Simulation summary

crystal & space group & system & theory & remark & result \\
\hline
Na4IrS4 & C2/m & - & PBEsol+SOC & not the ground state & net spin moment 0.2 μ_B/atom \\
Nb2Sn3S2Se8 & P3m1 & - & r²SCAN+rVV10 & - & enthalpy of formation -0.6 eV/atom \\
B3 beryllium telluride & - & (111) biaxial strain, ε = -0.8% & GFN1-xTB (tight binding) & - & V/N 21 Å³ per atom \\
ScTa4Fe5 & P4/mmm & - & MS-B86bl & - & V/N 14 Å³ per atom \\